Simulation summary

Calculations on Cu23BeAl8 (Fm-3m) with r2SCAN meta-GGA yield an E_form of -0.18 eV per atom.
With r2SCAN+rVV10, we obtain for ZnSi2Bi2 (P-1) an E_form of 0.07 eV per atom.
With r2SCAN meta-GGA, we obtain for Co3Ge (Immm) a total magnetic moment per atom of 1.26 Bohr magnetons per atom.
As measured, Al2TiO5 (tielite (pseudobrookite type), Cmcm) has a density of 3.73 g/cm³. With r2SCAN meta-GGA, we obtain for aluminum titanate (#15) (no spin) a ρ of 4.02 g/cm3 and a crystal binding energy relative to isolated atoms of 6.52 eV per atom.
With r2SCAN+rVV10, we obtain for Al9Cu4Sb3O22F2 (#2) (no spin) a mean atomic volume of 10.0 A^3/atom.
Calculations on TiGaSbO6 (#162) with r2SCAN+rVV10 yield a computed bandgap energy of 1.84 eV.
Calculations on GaFe2Ti2C3 (#194) (double counting: fixed, bands: pbesol, kelvin: 600) with PBEsol+DMFT at 600 K with a fixed double counting, paramagnetic yield a computed paramagnetic-phase band gap from dynamical mean-field theory of 0.0 eV, a m*/m_band (DMFT) of 1.28, a Sommerfeld constant per formula unit calculated within DMFT of 11.2 mJ/(mol K²), a largest persistent on-site moment along one axis in the paramagnetic DMFT solution of 0.23 μB and a largest single-axis instantaneous local moment from dynamical mean-field theory of 1.70 μB.
With r2SCAN meta-GGA, we obtain for SnFeN2 (#33) a B0 of 144 GPa.
With r2SCAN+U, we obtain for InCoLaO5 (#15) an E_form of -2.05 eV per atom.
With r2SCAN+U, we obtain for Ni2MgO4 (#141) a ρ of 4.90 g/cm3 and an energy above the convex hull of competing phases of 37 meV/atom.
Calculations on W3N5 (#5) with r2SCAN meta-GGA yield an E_form of -0.34 eV per atom.
With r2SCAN meta-GGA, we obtain for Pt8CrW3 (#47) a ρ of 19.87 g/cm3, an energy above the convex hull of competing phases of 14 meV/atom, a crystal binding energy relative to isolated atoms of 6.42 eV per atom and an electronic density of states at the Fermi level N(EF) of 0.59 per eV per atom.
Calculations on Rh5FeLi4O11 (#194) with r2SCAN+U yield a shear modulus of 56 GPa and a Young modulus of 150 GPa.
Calculations on AlFe3Mg7Ag7O3F27 (#143) with r2SCAN+U yield an energy lowering from the most stable collinear to a non-collinear spin structure of 18.9 meV per magnetic atom, a stabilisation energy of non-collinear magnetic order at fixed crystal structure of 21.3 meV per magnetic atom, a noncoplanar energy gain ΔE vs. the lowest collinear or coplanar spin arrangement of 0.0 meV per magnetic atom, an energy gain of the lowest magnetic state found (collinear or noncollinear) over the trial's own order of 18.9 meV per magnetic atom, a ∠(Si, Sj) for the closest spins that are neither parallel nor antiparallel of 120 ° and a resultant moment per magnetic site with spin orientations relaxed of 0.00 μB.
With PBEsol+DMFT at 600 K with a fixed double counting, paramagnetic, we obtain for V2Nb3TaSe16S2 (#6) (double counting: fixed, bands: pbesol, kelvin: 600) a computed paramagnetic-phase band gap from dynamical mean-field theory of 0.0 eV, a m*/m_band (DMFT) of 2.13, a Sommerfeld constant per formula unit calculated within DMFT of 46.2 mJ/(mol K²), a largest persistent on-site moment along one axis in the paramagnetic DMFT solution of 1.01 μB and a largest single-axis instantaneous local moment from dynamical mean-field theory of 1.96 μB.
With r2SCAN+U, we obtain for CoTlF5 (#15) a maximum local magnetic moment of 2.62 μB, a saturation magnetization of 0.00 T and an energy of the lowest non-ferromagnetic order relative to the ferromagnetic state of -8 meV per magnetic atom.
Calculations on FeTaSi (#40) with r2SCAN meta-GGA yield a B0 of 233 GPa.
With r2SCAN+U+rVV10, we obtain for Sb2O2(C2O4) (C2/m) an E_form of -1.29 eV per atom.
With r2SCAN meta-GGA, we obtain for Al2BaGe (#63) a ρ of 4.30 g/cm3, an energy above the convex hull of competing phases of 116 meV/atom, a crystal binding energy relative to isolated atoms of 3.62 eV per atom and an electronic density of states at the Fermi level N(EF) of 0.37 per eV per atom.
Calculations on WFe3Ge4 (R3) with r2SCAN+rVV10 yield an E_form of 0.10 eV per atom.
With HSE06+D3, we obtain for AgSbTe3 (#5) (remark: without spin-orbit coupling) a computed bandgap energy of 0.21 eV.
Calculations on the (1 -1 0) face of ordered Mg0.5Cd0.5As4 (#2) with r2SCAN+rVV10 yield an electron work function of 4.45 eV.
Calculations on lithium tetraiodoindate (#14) with DD-r2SCANH with spin-orbit coupling yield a computed bandgap energy of 3.79 eV.
Calculations on Pt3Zn5Sn2 (P4/mmm) with r2SCAN meta-GGA yield a mean atomic volume of 17.0 A^3/atom.
With r2SCAN meta-GGA, we obtain for Sn4RuFe3Zr3Sc (#6) a B0 of 105 GPa.
Calculations on Pd5Te (#182) with DFT (PBEsol) yield a total magnetic moment per atom of 0.00 Bohr magnetons per atom.
Calculations on SnHgMn2 (#123) with r2SCAN+rVV10 yield a maximum local magnetic moment of 4.07 μB, a saturation magnetization of 0.00 T, a magnitude of the spin polarisation of the Fermi-level density of states of 0.00 % and an energy of the lowest non-ferromagnetic order relative to the ferromagnetic state of -80.1 meV per magnetic atom.
When BiCrO3 (perovskite, C2/c) is measured, the density is 8.715 g/cm³ (from unit-cell volume). Calculations on orthorhombic bismuth chromite with r2SCAN+U yield a ρ of 8.80 g/cm3 and an energy above the convex hull of competing phases of 19 meV/atom.
Calculations on molybdenum oxydibromide (#12) with r2SCAN+U+rVV10 yield a mean atomic volume of 22.8 A^3/atom.
With r2SCAN meta-GGA, we obtain for the (1 0 0) face of PtRh3Mn4 (#123) a surface energy per unit area of 2.19 J/m².
Calculations on ordered Sn0.25Si0.75 (#166) with r2SCAN meta-GGA yield a total magnetic moment per atom of 0.00 Bohr magnetons per atom.
With r2SCAN+rVV10, we obtain for AlCO4 (#2) a computed lowest direct bandgap of 2.96 eV.